MoAs2 in C2/m, started as C2 by r2SCAN → shortest interatomic distance involving Mo 2.578 Å